{"formula": "protolytic elimination of CH₄ from Ga(CH₃O)₂(CH₃) + CH₃OH to form Ga(CH₃O)₃ in the gas phase", "xc": "PW6B95-D3(BJ)//ωB97X-D3(BJ)", "remark": "the same calculation in ωB97M-V missed its lab check on activation energies", "Δ‡H at 298 K (singlet PES, referenced to separated reactants) [kJ/mol]": 70.0}
{"formula": "gas-phase protolysis TaH3Cp2 + N2H4 → TaH3(NH2NH)Cp + CpH", "xc": "PBE0-D3(BJ)//ωB97X-D3(BJ)", "remark": "the same calculation in ωB97M-V missed its lab check on activation energies", "Δ‡H at 298 K (singlet PES, referenced to separated reactants) [kJ/mol]": 125.5}
{"formula": "the gas-phase protolysis MoO2F2 + H2O2 → MoO2(OOH)F + HF", "xc": "PW6B95-D3(BJ)//ωB97X-D3(BJ)", "remark": "the same calculation in ωB97M-V missed its lab check on activation energies", "Δ‡H at 298 K (singlet PES, referenced to separated reactants) [kJ/mol]": 28.2}
{"formula": "the gas-phase ligand exchange SiH3N(CH3)2 + SiCl(CH3)3 → SiH2ClN(CH3)2 + SiH(CH3)3", "xc": "PW6B95-D3(BJ)//ωB97X-D3(BJ)", "remark": "not checked against measurements", "Δ‡H at 298 K (singlet PES, referenced to separated reactants) [kJ/mol]": 147.9}